{"compound": "H_i defect in amorphous In-Ga-Zn oxide, cation ratio In:Ga:Zn = 4:1:1", "system": "174-atom sample no. 1", "method": "DD-PBE0 + transition-state theory with r²SCAN prefactors", "remark": "a learned potential made the glass; the activation energy is too high, to judge by measurements", "activation energy for defect diffusion (charge +1, 100–400 °C) [eV]": 1.57, "log10 D_0 (cm²/s), q = +1, 100–400 °C": -1.1}
{"compound": "an O vacancy in amorphous In-Ga-Zn oxide (In:Ga:Zn = 10:1:1)", "system": "177-atom sample no. 2", "method": "HSE06 + transition-state theory with r²SCAN prefactors", "remark": "a learned potential made the glass; not checked against measurements; the highest saddle's energy is only estimated", "activation energy for defect diffusion (charge +2, 100–400 °C) [eV]": 1.34, "log10 D_0 (cm²/s), q = +2, 100–400 °C": -1.8}
{"compound": "interstitial H in loosely packed, low-density amorphous InGaZnO4 (5.53 g/cm³)", "system": "168-atom sample no. 7", "method": "HSE06 (relaxed in HSE06) + transition-state theory with r²SCAN prefactors", "remark": "a learned potential made the glass; the activation energy is too high, to judge by measurements", "activation energy for defect diffusion (charge +1, 100–400 °C) [eV]": 1.17, "log10 D_0 (cm²/s), q = +1, 100–400 °C": -1.2}
{"compound": "interstitial H in amorphous In-Ga-O with an In/Ga atomic ratio of 3/1", "system": "180-atom sample no. 6", "method": "HSE06 (relaxed in HSE06) + transition-state theory with r²SCAN prefactors", "remark": "a learned potential made the glass; the activation energy is too high, to judge by measurements", "activation energy for defect diffusion (charge +1, 100–400 °C) [eV]": 0.92, "log10 D_0 (cm²/s), q = +1, 100–400 °C": -2.7}
{"compound": "H_i defect in amorphous In-Ga-Zn oxide, cation ratio In:Ga:Zn = 1:2:1", "system": "171-atom sample no. 5", "method": "r²SCAN + transition-state theory", "remark": "a learned potential made the glass; the activation energy is too high, to judge by measurements", "activation energy for defect diffusion (charge +1, 100–400 °C) [eV]": 1.04, "log10 D_0 (cm²/s), q = +1, 100–400 °C": -1.9}
{"compound": "interstitial H in non-crystalline Ga2O3", "system": "180-atom sample no. 2", "method": "DD-PBE0 + transition-state theory with r²SCAN prefactors", "remark": "a learned potential made the glass; the activation energy is too high, to judge by measurements", "activation energy for defect diffusion (charge +1, 100–400 °C) [eV]": 1.24, "log10 D_0 (cm²/s), q = +1, 100–400 °C": -1.2}
{"compound": "oxygen vacancy in amorphous Ga–Zn–O (Ga:Zn = 1:2)", "system": "156-atom sample no. 1", "method": "HSE06 + transition-state theory with r²SCAN prefactors", "remark": "a learned potential made the glass; not checked against measurements", "activation energy for defect diffusion (charge +2, 100–400 °C) [eV]": 1.44, "log10 D_0 (cm²/s), q = +2, 100–400 °C": -1.4}
{"compound": "H_i defect in amorphous In-Ga-Zn oxide, cation ratio In:Ga:Zn = 2:1:2", "system": "161-atom sample no. 2", "method": "HISS + transition-state theory with r²SCAN prefactors", "remark": "a learned potential made the glass; the activation energy is too high, to judge by measurements; the highest saddle's energy is only estimated", "activation energy for defect diffusion (charge +1, 100–400 °C) [eV]": 1.66, "log10 D_0 (cm²/s), q = +1, 100–400 °C": -1.0}
{"compound": "vacant O site in amorphous In2O3", "system": "180-atom sample no. 4", "method": "HSE06 + transition-state theory with r²SCAN prefactors", "remark": "a learned potential made the glass; not checked against measurements; the highest saddle's energy is only estimated", "activation energy for defect diffusion (charge +2, 100–400 °C) [eV]": 1.14, "log10 D_0 (cm²/s), q = +2, 100–400 °C": -1.2}
{"compound": "H_i defect in amorphous In-Ga-Zn oxide, cation ratio In:Ga:Zn = 1:3:6", "system": "154-atom sample no. 1", "method": "HISS + transition-state theory with r²SCAN prefactors", "remark": "a learned potential made the glass; the activation energy is too high, to judge by measurements", "activation energy for defect diffusion (charge +1, 100–400 °C) [eV]": 1.22, "log10 D_0 (cm²/s), q = +1, 100–400 °C": -1.6}
{"compound": "interstitial H in amorphous In-Zn oxide (In:Zn = 1:5)", "system": "150-atom sample no. 5", "method": "r²SCAN + transition-state theory", "remark": "a learned potential made the glass; the activation energy is too high, to judge by measurements", "activation energy for defect diffusion (charge +1, 100–400 °C) [eV]": 1.15, "log10 D_0 (cm²/s), q = +1, 100–400 °C": -0.5}
{"compound": "oxygen vacancy in amorphous In–Zn–O (In:Zn = 1:2)", "system": "156-atom sample no. 3", "method": "HSE06 + transition-state theory with r²SCAN prefactors", "remark": "a learned potential made the glass; not checked against measurements", "activation energy for defect diffusion (charge +2, 100–400 °C) [eV]": 1.33, "log10 D_0 (cm²/s), q = +2, 100–400 °C": -1.7}